Compound, Case, Functional, Remark, Quadrupole coupling C_Q of ¹⁷O [MHz], Field-gradient asymmetry η
low-density a-InGaZnO4 model with ρ = 4.75 g·cm⁻³, "O atom (bonded to 1 In, 1 Ga and 2 Zn; 3.76 Å from the defect) at interstitial H (charge -1; as H on metal; nearest metals Ga at 1.6 Å, Ga at 3.3 Å, Zn at 3.5 Å, Zn at 3.5 Å and Ga at 3.6 Å)", r2SCAN, such values missed their lab check; a learned potential made the glass; usually not the lowest form at this charge; includes a lasting rearrangement of the glass, 2.22, 0.61